When the Ti-V-Zn compound TiVZn2 in P4/mmm is calculated with r²SCAN, the lightness (L*) is 78, the CIELAB a* is -1, the colour coordinate b* is 1 and the CIELAB chroma C* is 1.
When the Ti-Zn-Al compound Ti6ZnAl5 in Cmmm is calculated with r²SCAN, the compression modulus is 114 GPa.
When Ni4PtSn in P6/mmm is calculated with r²SCAN, the EFG Vzz (Ni) is -0.93 ×10²¹ V/m², the EFG asymmetry parameter η at the Ni site is 0.00, the magnitude of CQ(Ni) is 3.64 MHz, the highest ν_NQR(Ni) is 1.82 MHz, the EFG Vzz (Sn) is -11.1 ×10²¹ V/m² and the EFG asymmetry parameter η at the Sn site is 0.00.
We ran r²SCAN on the La-Y-Al compound LaY4Al2 in R-3m and found that its Fermi-level DOS projected onto La 5d orbitals (per eV per La atom) is 1.02, its Fermi-level DOS projected onto La 4f orbitals (per eV per La atom) is 0.069, its Fermi-level DOS projected onto Y 4d orbitals (per eV per Y atom) is 0.84 and its Fermi-level DOS projected onto Al 3p orbitals (per eV per Al atom) is 0.28.
We ran r²SCAN on H9InN2O8P2 in Fdd2 and found that its theoretical density is 2.89 g/cm3.
When LiSrScBr6 (lithium strontium scandium bromide) in P-31c is calculated with r2SCAN+rVV10, the average QTAIM atomic volume of Li is 3.8 Å³, the average QTAIM atomic volume of Sr is 19.8 Å³, the average QTAIM atomic volume of Sc is 10.4 Å³ and the average QTAIM atomic volume of Br is 38.8 Å³.
We ran r²SCAN on the Ti-Ni-Pt compound Ti2Ni9Pt in P4/mmm and found that its ε2 at 3 eV excluding the intraband (Drude) term is 19 and its ε2 at 5 eV excluding the intraband (Drude) term is 7.2.
We ran r²SCAN on CaMoON2 in P1 and found that its NN Mo–N separation is 1.73 angstrom, its NN Mo–O separation is 1.89 angstrom and its NN Ca–O separation is 2.30 angstrom.